First-principles data

## CePdAs in No. 194
PBEsol+SOC results
near-Fermi-level density of states (DOS, window half-width ≈ 0.2 eV): 2.958 states/eV per atom
maximum local spin moment: 0.761 Bohr magnetons
largest single-atom μ_orb (magnitude): 0.601 Bohr magnetons

## Sc2Zn in No. 139, lattice parameters set to Hf2Zn values
LDA results
near-Fermi-level density of states (DOS, window half-width ≈ 0.2 eV): 1.449 states/eV per atom
average band velocity magnitude at E_F: 1.794 10⁵ m/s